O vacancy near the amorphous Al2O3/amorphous InGaZnO4 interface, 4.3 Å from interface 1 in a-Al2O3, coordinated by 4 Al | HSE (remark: one site in one model; this method missed its lab check) | isotropic Al-27 hyperfine coupling of the atom with the most spin (charge state +1): 226.9 MHz
O vacancy near the amorphous Al2O3/amorphous In3GaZn2O8 interface, 4.2 Å from interface 2 in a-Al2O3, coordinated by 3 Al | HSE (remark: one site in one model; this method missed its lab check) | isotropic Al-27 hyperfine coupling of the atom with the most spin (charge state +1): 927.6 MHz
O vacancy near the amorphous ZrO2/amorphous Al2O3 interface, 5.2 Å from interface 2 in a-Al2O3, coordinated by 3 Al | HSE (remark: one site in one model; this method missed its lab check) | isotropic Al-27 hyperfine coupling of the atom with the most spin (charge state +1): 645.9 MHz
oxygen vacancy near the interface of (0001)-oriented GaN with Al2O3, depth 4.8 Å in a-Al2O3 from interface 1 with the Ga face (0001) of GaN, site with 3 Al neighbours | HSE (remark: one site in one model; this method missed its lab check) | isotropic Al-27 hyperfine coupling of the atom with the most spin (charge state +1): 335.1 MHz
near-interfacial V_O center in the Al2O3 (amorphous)/β-Ga2O3(-201) stack, 2.6 Å from interface 2 in a-Al2O3, coordinated by 3 Al | HSE (remark: one site in one model; this method missed its lab check) | isotropic Al-27 hyperfine coupling of the atom with the most spin (charge state +1): 324.0 MHz